Computed values

- Ni2Cu (space group C2/c), (001) surface, 4.0 Å film: HSEsol calculated band-gap energy 0.0 eV
- Zr2HfCa3N6 (space group C2/m), As atom occupying a N lattice site (next to 3 Ca, 2 Hf and 1 Zr), 1 in every 18 substituted: DFT (PBEsol) calculated energy gap between occupied and unoccupied states 0.122 eV
- PrTeCl (space group P4/nmm): mBEEF V/N 28 Å3/atom
- SrCaPtAu (space group F-43m): DFT (PBEsol) (remark: without LO-TO splitting) ω_max(Γ) 181 cm-1
- Ga2AlInP3Sb (space group Pm): PET-OMAD-S (machine-learned potential) isotropic aggregate VP 4.991 km/s, transverse sound velocity vt of the polycrystalline aggregate 2.723 km/s, elastic Debye temperature θD 315.7 K
- Ta2MgS4 (space group Imm2), neutral S vacancy (4-fold site), cell size N_atoms = 35: HLE17 calculated largest gap near EF 0.531 eV, calculated energy gap between occupied and unoccupied states 0.531 eV
- V2Sr3O5H2 (space group Immm): DFT-LDA (remark: not the ground state; doubtful: it includes the strain energy of another functional's geometry) heat of formation -2.6 eV per atom
- BeZnS2 (space group Pna21), neutral Zn vacancy, 32-atom cell: HISS calculated largest gap near EF 4.310 eV, calculated energy gap between occupied and unoccupied states 0.206 eV, net μ_spin per cell 2 Bohr magnetons, largest atomic spin magnetic moment 0.403 Bohr magnetons
- ZrLa2MgO6(010) (space group P21/c), 8.6-Å-thick slab: r2SCAN meta-GGA surface formation energy 1.3 J m⁻²
- NiMoB2(010) (space group P21/m), 7.6-Å-thick slab: DFT-LDA (remark: doubtful: it includes the strain energy of another functional's geometry) surface formation energy 3.8 J m⁻²
- GaAl2In3P6 (space group Cm): DFT (PBEsol) average electronic part of the relative permittivity 10.03, long-wavelength refractive index n∞ averaged over polarisation directions 3.166
- InRuZr(110) (space group Cmcm), 8.1-Å-thick slab: r2SCAN+SOC (remark: doubtful: it includes the strain energy of another functional's geometry) surface formation energy 1.7 J m⁻²